Calculated properties

Pd3AuBi2Sb6 [#148] by r2SCAN meta-GGA → L* 84, CIELAB red-green coordinate a* 0.00, b* -2, C*_ab 2
Cu4MnCl6F [#216] by r²SCAN+U → L* 35, CIELAB red-green coordinate a* -1, b* -3, C*_ab 3
Ba2Au4Zn3Al [#115] by r2SCAN meta-GGA → L* 83, CIELAB red-green coordinate a* 1, b* -2, C*_ab 3
SrPt2InSn [#11] by r2SCAN meta-GGA → L* 84, CIELAB red-green coordinate a* -2, b* 9, C*_ab 9
Zr3AgZn2 [P4/mmm] by r2SCAN meta-GGA → L* 79, CIELAB red-green coordinate a* 1, b* 5, C*_ab 5
Hf8C4N [R-3m] by r2SCAN meta-GGA → L* 74, CIELAB red-green coordinate a* -4, b* 9, C*_ab 10
Fe2RhGa [#216] by r2SCAN meta-GGA → L* 80, CIELAB red-green coordinate a* 2, b* 8, C*_ab 8
Cu8As [#139] by r2SCAN meta-GGA → L* 83, CIELAB red-green coordinate a* 5, b* 3, C*_ab 5
PdPt6Ge [#69] by r2SCAN meta-GGA → L* 86, CIELAB red-green coordinate a* 0.00, b* 5, C*_ab 5
ZrCoRuSi2 [#119] by r2SCAN meta-GGA → L* 74, CIELAB red-green coordinate a* 1, b* 3, C*_ab 4
SrCa2LaAu4 [#166] by r2SCAN meta-GGA → L* 82, CIELAB red-green coordinate a* -6, b* 53, C*_ab 53
LaY5Al6 [#71] by r2SCAN meta-GGA → L* 83, CIELAB red-green coordinate a* 1, b* 0.00, C*_ab 1
RhPt5Zn6 [#10] by r2SCAN meta-GGA → L* 80, CIELAB red-green coordinate a* 1, b* 6, C*_ab 6
Sc4RuCu2 [#166] by r2SCAN meta-GGA → L* 73, CIELAB red-green coordinate a* 0.00, b* -2, C*_ab 2
Ba2In2Sn3 [#12] by r2SCAN meta-GGA → L* 81, CIELAB red-green coordinate a* 0.00, b* -1, C*_ab 1
SrPt2GeSi [#129] by r2SCAN meta-GGA → L* 81, CIELAB red-green coordinate a* -3, b* 15, C*_ab 15